Simulation summary

| Formula | Symmetry | Case | Theory | Remark | Heat of formation [eV atom⁻¹] |
|---|---|---|---|---|---|
| monoclinic ordered Sb2Se1.5Te1.5 | Cm, no. 8 | two-dimensional (2D) nanosheet, 1 layer | rev-vdW-DF2 | - | -0.1 |
| rhombohedral AgBS2 | R3c, no. 161 | - | PET-OMat-S (machine-learned potential) | doubtful: it relaxed to a cell whose proportions differ from the given one's by over 8% | -0.3 |